formula & space group & case & method & density of states within about 0.2 eV of the Fermi level [states/eV per atom] & energy relative to the unstrained cell [meV/atom] & mean in-plane stress, positive in tension [GPa] \\
\hline
Nb₄CN₃ & P3m1, trigonal & -0.75% biaxial strain in the (0001) plane & GGA-PBE & 0.385 & 1.318 & -2.119 \\